First-principles data

the transition state in the aqueous oxidation of the Ge-Ge bond of Ge(OH)2-Ge on an edge of a ten-atom cage cut from germanium and capped with H, as on a (100) face (a cluster model of germanium) by H2O2 (3 further explicit waters, etchant at 1 mol/L, one-step oxidation; at this point: 2 Ge-O bonds form, Ge-Ge breaks and O-O breaks) was studied in B3LYP-D4/C-PCM, where its length of the Ge–Ge bond to the leaving group equals 2.540 Å, its imaginary-mode frequency νi (magnitude) equals 359 cm^-1, its bond-forming Ge–O distance equals 2.046 Å and its entering group–reaction centre–leaving group angle equals 71 °. the intermediate in the aqueous oxidation of the Ge-Ge bond of Ge(GeH3)(OH)F-GeH3 (a cluster model of germanium) by H2O2 (3 further explicit waters, etchant at 1 mol/L, multistep oxidation; at this point: adduct) was studied in B3LYP-D4/C-PCM, where its length of the Ge–Ge bond to the leaving group equals 2.448 Å.